First-principles data

| crystal | symmetry | method | remark | lowest zone-center optical phonon frequency (negative if imaginary) [cm-1] |
|---|---|---|---|---|
| SrHSI | P63mc | DFT (LDA) | doubtful: it relaxed to a cell whose proportions differ from the given one's by over 8% | 41.66 |